{"compound": "RuGe", "space_group": "Pm-3m", "method": "DFT (r2SCAN)", "formation energy from the elements [eV per atom]": -0.2}
{"compound": "CdHgC2N4", "space_group": "R-3m", "system": "2 + 2 superlattice", "method": "hybrid DFT (HSE06)", "formation energy from the elements [eV per atom]": 0.3}
{"compound": "CuHg2BSe2S2", "space_group": "No. 5", "system": "superlattice with 1/1 periodicity", "method": "DFT (r2SCAN)", "formation energy from the elements [eV per atom]": -0.3}
{"compound": "Pt2Cu3Ag3", "space_group": "No. 166", "system": "superlattice with 2/2 periodicity", "method": "PET-OMat-S (machine-learned potential)", "formation energy from the elements [eV per atom]": 0.0}
{"compound": "Ca2LiCdGa6", "space_group": "No. 115", "system": "superlattice with 1/1 periodicity", "method": "rev-vdW-DF2", "remark": "doubtful: it includes the strain energy of another functional's geometry", "formation energy from the elements [eV per atom]": -0.4}
{"compound": "ordered SrSbO2Br0.5Cl0.5", "space_group": "No. 2", "system": "superlattice with 2/2 periodicity", "method": "MACE-MPA-0 (machine-learned potential)", "formation energy from the elements [eV per atom]": -2.2}
{"compound": "NbPd4", "space_group": "No. 87", "method": "BEEF-vdW", "formation energy from the elements [eV per atom]": -0.3}
{"compound": "NiAs-type IrSn", "method": "revTPSS", "formation energy from the elements [eV per atom]": -0.2}